[PBEsol on r2SCAN geometries] titanium boride TiB2 (P6/mmm), Zn impurity, Δμ_i ≤ 0 and vacancy E_f ≥ 0 as the only bounds on the rich limits, no limits from other compounds (remark: the same calculation in r2SCAN missed its lab check; may not be converged with the cell's size; this route is in doubt): activation energy for Ti-vacancy-mediated diffusion at equilibrium under Ti-rich conditions, referenced to the most stable site = 13.57 eV, equilibrium activation energy for diffusion by the Ti vacancy mechanism, relative to its most stable site (B-rich limit) = 7.49 eV